[HSE06 hybrid DFT] rutile tin dioxide (space group P4₂/mnm), scandium atom occupying a tin lattice site (ScSn), charge -1: minimum principal value of the onsite force-constant tensor Φii of the scandium atom = 12.4 eV/Å², intermediate principal value of the onsite force-constant tensor Φii of the scandium atom = 15.8 eV/Å², on-site IFC of Sc (stiffest axis) = 20.9 eV/Å²
[r2SCAN meta-GGA] 3C-silicon carbide (space group F4̄3m), scandium atom occupying a silicon lattice site (ScSi), charge -1: isotropic on-site force constant of Sc = 21.0 eV/Å²